Computed values

| Crystal | Symmetry | Theory | Atomic volume [Å³/atom] |
|---|---|---|---|
| SnSSe | No. 11 | DFT (LDA) | 23.0 |